First-principles data

Ge3O12Sb4 (space group #220) by r2SCAN → E_form -1.59 eV atom⁻¹